First-principles data

Compound, Space group, Case, Functional, Remark, Result
cesium rubidium chloride (Cs3RbCl4), Cmmm, +1% biaxial strain parallel to (001), GGA-PBE, -, maximum first-shell Rb–neighbour separation r_max 3.566 angstrom; (001) out-of-plane strain -0.294 %
RbNaH2O2, Pm, +1% biaxial strain in the (001) plane, GGA-PBE, doubtful, maximum first-shell Rb–neighbour separation r_max 3.575 angstrom